DFT results

When a Ga atom (bonded to 4 O at 1.80 to 1.91 Å) in amorphous Ga-Zn oxide (Ga:Zn = 2:1) (defect-free, quenched sample 4) is calculated with DFT (r2SCAN) (remark: such values missed their lab check; a learned potential made the glass), the ⁷¹Ga quadrupole coupling constant (C_Q) is 17.2 MHz and the asymmetry parameter η of the electric field gradient tensor is 0.65.

When a Ga atom (bonded to 4 O; 3.90 Å from the defect) at interstitial H (charge -1; as H on metal; nearest metals In at 1.8 Å, In at 2.2 Å, Zn at 2.8 Å, In at 3.2 Å and Ga at 3.4 Å) in amorphous In-Ga-Zn oxide (In:Ga:Zn = 3:2:1) is calculated with HSE06 on r²SCAN geometries (remark: such values missed their lab check; a learned potential made the glass; usually not the lowest form at this charge), the ⁷¹Ga quadrupole coupling constant (C_Q) is 7.6 MHz.

We ran LAK on r²SCAN geometries on a Ga atom (neighbours O at 1.83, 1.87 and 1.88 Å; H at 1.60 Å; nearest metal Ga at 3.04 Å; 1.6 Å from the defect) at an O vacancy holding one H (charge -1; as H on metal; the missing O was bonded to 1 In, 1 Ga and 1 Zn; nearest metals Ga at 1.7 Å, In at 2.0 Å, Zn at 2.2 Å, Ga at 3.2 Å and Ga at 3.7 Å) in amorphous In-Ga-Zn-O (In:Ga:Zn = 1:4:1) (remark: such values missed their lab check; a learned potential made the glass; metals trap two of the electrons, and in HSE06 such forms are almost never as stable as charge +1) and found that its ⁷¹Ga quadrupole coupling constant (C_Q) is 15.3 MHz and its asymmetry parameter η of the electric field gradient tensor is 0.52.

We ran DFT (r2SCAN) on a Ga atom (bonded to 5 O at 1.85 to 2.23 Å) in amorphous ternary oxide containing indium and gallium in a mole ratio of 1 to 5 (defect-free, quenched sample 5) (remark: such values missed their lab check; a learned potential made the glass) and found that its ⁷¹Ga quadrupole coupling constant (C_Q) is 8.9 MHz and its asymmetry parameter η of the electric field gradient tensor is 0.71.

We ran LAK on r²SCAN geometries on a Ga atom (bonded to 5 O; 2.80 Å from the defect) at an O vacancy holding two H (charge +2; as one H on metal and a hydroxyl; the missing O was bonded to 2 Ga and 1 Zn; nearest metals Ga at 1.8 Å, Ga at 2.1 Å, Zn at 2.5 Å, Ga at 2.9 Å and Ga at 3.1 Å) in amorphous ternary oxide containing gallium and zinc in a mole ratio of 5 to 1 (remark: such values missed their lab check; a learned potential made the glass) and found that its ⁷¹Ga quadrupole coupling constant (C_Q) is 22.6 MHz.

When a Ga atom (bonded to 4 O; to 5 O without the defect; 2.20 Å from the defect) at an O vacancy (charge +2; the missing O was bonded to 2 In and 2 Ga; nearest metals Ga at 2.2 Å, In at 2.4 Å, In at 2.5 Å, Ga at 3.0 Å and Ga at 3.3 Å) in amorphous In-Ga-Zn oxide (In:Ga:Zn = 2:3:1) is calculated with DFT (r2SCAN) (remark: such values missed their lab check; a learned potential made the glass), the ⁷¹Ga quadrupole coupling constant (C_Q) is -14.3 MHz and the asymmetry parameter η of the electric field gradient tensor is 0.46.

We ran LAK on r²SCAN geometries on a Ga atom (with a share of the trapped electrons; neighbours O at 1.84, 1.89 and 1.96 Å; nearest metal Zn at 2.52 Å; 1.59 Å from the defect) at an O vacancy holding one H (charge -1; as H on metal; the missing O was bonded to 1 Ga and 2 Zn; nearest metals Zn at 1.4 Å, Ga at 1.6 Å, Zn at 2.3 Å, Zn at 3.2 Å and Zn at 3.3 Å) in amorphous ternary oxide containing gallium and zinc in a mole ratio of 1 to 2 (remark: such values missed their lab check; a learned potential made the glass; metals trap two of the electrons, and in HSE06 such forms are almost never as stable as charge +1) and found that its ⁷¹Ga quadrupole coupling constant (C_Q) is -23.1 MHz and its asymmetry parameter η of the electric field gradient tensor is 0.77.

When a Ga atom (bonded to 6 O; to 5 O without the defect; 2.70 Å from the defect) at interstitial H (charge -1; as a hydroxyl; nearest metals Ga at 2.4 Å, Ga at 2.5 Å, Ga at 2.7 Å, Ga at 3.3 Å and Ga at 3.3 Å) in amorphous Ga2O3 is calculated with HSE06 on r²SCAN geometries (remark: such values missed their lab check; a learned potential made the glass; metals trap two of the electrons; includes a lasting rearrangement of the glass), the ⁷¹Ga quadrupole coupling constant (C_Q) is -6.1 MHz.